First-principles data

formula & symmetry & theory & remark & mixing energy relative to HfSeH$_2$ and ZrSeH$_2$ in the R3m structure [meV atom⁻¹] \\
\hline
H8 Hf1 Se4 Zr3 & #160 & HSE06 & - & -0.434 \\
H4 Hf1 Se2 Zr1 & #6 & r2SCAN0 & doubtful: it includes the strain energy of another functional's geometry & -0.465 \\